First-principles data

amorphous In-Ga-Zn-O (In:Ga:Zn = 4:1:1), H atom (neighbours Zn at 1.77 Å (which has 4 O), In at 1.81 Å (5 O); nearest O at 2.45 and 2.52 Å) at interstitial H (charge -1; as H on metal; nearest metals Zn at 1.8 Å, In at 1.8 Å, In at 2.8 Å, Ga at 2.9 Å and In at 3.0 Å) by HSE06 on r2SCAN geometries (remark: such values missed their lab check, which had only other elements; a learned potential made the glass; usually not the lowest form at this charge) → ²H quadrupole coupling constant C_Q 0.080 MHz, EFG asymmetry parameter η 0.03
the reaction SiH4* → SiH3* + H* on Si-terminated C54-TiSi2(111) precovered with 17.6 Ti per nm², 1.36 nm² cell by rev-vdW-DF2 (remark: this method missed its lab check on clean surfaces' barriers; the program warned about an electronic state; the saddle is mainly another motion than the bond's breaking) → E_TS − E(gas-phase reactant) -0.46 eV
wurtzite ZnO with Mg on 25% of the cation sites, with the dopants filling whole columns along c, stress-free, Zn36Mg12O48 cell, single domain by r2SCAN+rVV10 → piezoelectric tensor component e33 at fixed internal coordinates -0.54 C/m2, internal-strain part of the piezoelectric stress constant e33 1.93 C/m2, elastic stiffness coefficient C33, clamped-ion contribution 299 GPa
loss of one H atom from adsorbed CHNH2 to the Cu(111) surface, leaving CHNH* and H* by harmonic transition-state theory on optB88-vdW//rev-vdW-DF2 (remark: the same calculation in rev-vdW-DF2 missed its lab check on barriers) → log10 of the rate constant of the forward reaction in s⁻¹ at 200 °C 3.2, log10 of the rate constant of the forward reaction in s⁻¹ at 300 °C 4.9, log10 of the rate constant of the forward reaction in s⁻¹ at 400 °C 6.2, lg(k_rev/s⁻¹) at 300 °C, site-normalised, unit coverages 5.4
reduced-density amorphous InGaZnO4 (ρ = 5.53 g cm⁻³), O atom (bonded to 1 In, 2 Ga and 1 Zn; 3.85 Å from the defect) at an O vacancy (charge +2; the missing O was bonded to 1 In and 2 Ga; nearest metals In at 2.3 Å, Ga at 2.5 Å, Zn at 2.9 Å, Ga at 3.1 Å and Ga at 3.5 Å) by r2SCAN (remark: not checked against measurements; a learned potential made the glass; without the cell's charged background, about 0.2 eV higher per unit of positive charge; with the core hole its sign may differ) → initial-state O 1s core-level binding energy shift relative to the O average in the defect-free film 0.42 eV, initial-state O 1s core-level shift (CLS) from the same atom's binding energy in the pristine structure 0.03 eV
thiophene adsorbed on α-quartz SiO2(0001) with 9.7 geminal silanols per nm², molecular adsorption, coverage 0.70 nm⁻² by r2SCAN+rVV10 → adsorbate net charge from Bader analysis 0.02 e, vacuum-level change caused by the adsorbate -0.14 eV
α-Al2O3 in R-3c, Ir on Al's site, neutral, averaged over directions by PBEsol (partly with r2SCAN force constants) + T-matrix and Boltzmann transport (remark: the same calculation in r2SCAN missed its lab check) → number density of defects degrading the 300 K lattice thermal conductivity by 10% 1.4e+19 cm^-3, number density of defects degrading the 300 K lattice thermal conductivity by 50% 2.5e+20 cm^-3
e + GeF(NH2)2 → NH2 + GeF(NH2)+ + 2e (dissociative ionization, gas phase) by B2GP-PLYP-D3(BJ)//ωB97X-D3(BJ) (remark: not checked against measurements) → 0 K thermochemical threshold energy 11.00 eV
single-layer MoS2 with an amorphous Al2O3 overlayer, O atom (bonded to 2 Al at 1.68 to 1.72 Å with an angle of 119°; 3.1 Å from the defect's centre; 2.1 Å into the amorphous Al2O3 from the interface) at an O dangling bond (backed by two Al) with added H (charge 0; 1.7 Å into the amorphous Al2O3 from the interface) in a stack by PBEsol ΔSCF on HSE06+D3(BJ) geometries (remark: atoms' shifts narrowly missed their lab check; one small model of the interface; includes a wider rearrangement of the stack) → oxygen 1s binding energy minus its average over the interior of the amorphous Al2O3 lacking the defect -0.76 eV, initial-state contribution to the O 1s core-level shift relative to the mean line position inside defect-free amorphous Al2O3 -0.72 eV, core-hole relaxation contribution to the O 1s chemical shift vs. the defect-free a-Al2O3 interior average -0.04 eV
pair of neutral Br and W atoms in vacuum, best candidate found for the electronic ground state by scalar-relativistic r2SCAN → energy of the second-lowest electron configuration found relative to the lowest at r = 0.35 Å 1 eV, energy of the second-lowest electron configuration found relative to the lowest at r = 0.5 Å 0.21 eV, energy of the second-lowest electron configuration found relative to the lowest at r = 0.6 Å 0.99 eV, energy of the second-lowest electron configuration found relative to the lowest at r = 0.7 Å 0.92 eV, energy of the second-lowest electron configuration found relative to the lowest at r = 0.8 Å 0.87 eV, energy of the second-lowest electron configuration found relative to the lowest at r = 0.9 Å 0.94 eV
one Ni atom filling a single Co vacancy 0.9 Å beneath the Co/Si-terminated (100) facet of CoSi by rev-vdW-DF2 (remark: this method missed its lab check on pure metals) → ΔE_seg (this site minus the equivalent site at 4.3 Å depth) -0.08 eV
Si–O bond-breaking reaction of H3PO4 with the titanium silicate cluster Si(OH)3-OTi(OH)3 in water, 3 extra explicit H2O, [etchant] = 1 M, associative pathway by LC-ωPBE-D3(BJ)/SMD//B3LYP-D4 (remark: this method missed its lab check; includes the metal's uptake of water; the metal may hold too few waters; forms with a further bridge, which can be much lower, were left out) → ΔG_PC relative to isolated reactants (T = 25 °C) 20.4 kJ/mol
the aqueous cleavage of the Si-Si bond of SiH3-SiH3 (a cluster model of silicon) by F⁻ with NH4⁺, 3 further explicit waters, etchant at 1 mol/L, its parts already together, associative path by B3LYP-D4/C-PCM (remark: this method missed its lab check; rough, as its top isn't a saddle) → free energy rise between the two structures that determine the ωB97M-V barrier (25 °C) 116.4 kJ/mol
Ti(OH)3(OTi(OH)3) → Ti(OH)3(OS(O)2(OH)) step in water (H2SO4 consumed, Ti(OH)4 produced), non-ionized species at 1 mol·L⁻¹ in pure water, solvent not modeled explicitly by LC-ωPBE-D3(BJ)/SMD//B3LYP-D4 (remark: checked against only a few measurements) → change in Gibbs energy on reaction at 25 °C -13.7 kJ/mol
the gas-phase dissociative electron attachment e⁻ + MoOCl(OtBu) → MoCl(OtBu) + O⁻ by r2SCAN-D4//ωB97X-D3(BJ) (remark: not checked against measurements) → 0 K thermochemical threshold energy 5.36 eV
hydroxylated monoclinic HfO2(001), with 7.6 bridging OH per nm², reaction O-H* + (O)2Hf(NMe2)2* → (O)3Hf(NMe2)* + HNMe2 (later ligand exchange; following O-H* + Hf(NMe2)4 → O-Hf(NMe2)3* + HNMe2 and then O-H* + O-Hf(NMe2)3* → (O)2Hf(NMe2)2* + HNMe2; the grafted Hf is bonded to three O of the surface), 1.06 nm² cell by ωB97M-V//r2SCAN+rVV10 (remark: r2SCAN+rVV10 missed its lab check on barriers; may be largely strain) → energy barrier 0.91 eV, reverse barrier height with respect to the products in their adsorbed state 1.23 eV, ΔE‡_overall, largest rise from any state to a subsequent one, desorption step included 1.23 eV
moly disilicide in No. 139, unsupported 1.95-nm-thick nanosheet with (001) faces, made, 15-atomic-layer slab, Si-terminated on both sides, unrelaxed spacing of 1.29 Å to the subsurface Mo layer by r2SCAN (remark: not checked against measurements) → excess energy with respect to bulk at 0 K 0.210 eV/atom, (E − E_bulk)/A at 0 K (A the nominal surface area) 2.46 J/m²
ZrTiAs in No. 139, r2SCAN-relaxed structure by r2SCAN+SOC → areal ballistic conductance for transport normal to the (001) plane 0.189 ×10¹⁵ S/m², areal ballistic conductance for transport normal to the (100) plane 0.529 ×10¹⁵ S/m², areal ballistic conductance for transport normal to the (110) plane 0.470 ×10¹⁵ S/m², areal ballistic conductance for transport normal to the (101) plane 0.516 ×10¹⁵ S/m², areal ballistic conductance for transport normal to the (111) plane 0.466 ×10¹⁵ S/m²
splitting of CHCC* into co-products CH* and C2* on the (0001) face of ruthenium by optB88-vdW//rev-vdW-DF2 (remark: not checked against measurements) → Δ_rE for separately adsorbed species -0.20 eV
h-boron nitride, In substituting for B by r2SCAN+rVV10 (remark: this charge state isn't settled) → Bader charge of the In atom in charge state +2 1.73 e
Rh2Si in No. 62, relaxed using the r2SCAN functional, b the shortest axis and c the longest by r2SCAN → average Fermi velocity 2.80 ×10⁵ m/s
C diffusion within the Σ5 symmetric tilt grain boundary with (310) boundary plane and [001] tilt axis in fcc Ag by PBEsol (remark: the same calculation in r2SCAN missed its lab check) → activation energy Q for diffusion parallel to [001], incl. any defect formation 0.50 eV, activation energy Q for diffusion parallel to [1-30], incl. any defect formation 0.82 eV, change in diffusion activation energy from bulk to boundary (direction of lowest activation energy) -0.43 eV, lowest grain-boundary diffusion activation energy relative to bulk, including the segregation energy -1.05 eV
gas-phase reaction TaH(OMe)4 → Ta(OMe)3 + MeOH by ωB97M(2)//PBE0-D3(BJ) (remark: not checked against measurements) → ΔH_rxn at 298 K 244.6 kJ/mol
Si0.5Ge0.5(100)-(2×1), with one H on each dimer atom, etch step (*Ge)2GeF2 + HF(g) + H2O(g) → (*Ge)GeF3 + *GeH + H2O(g) (HF breaking the Ge-Ge back bond, with H2O as the proton's relay; once the site has reacted with 1 HF), 1.22 nm² cell by r2SCAN+rVV10 (remark: this method missed its lab check on barriers; one random arrangement of the alloy) → activation energy from the adsorbed state 1.71 eV, transition-state energy relative to the separated reactants 0.64 eV, energy barrier of the back reaction from the adsorbed products 1.16 eV